formula & symmetry & system & method & calculated electronic band gap [eV] \\
\hline
InBi & P4/nmm & under biaxial strain of +3% in the (100) plane & WC & 0.00 \\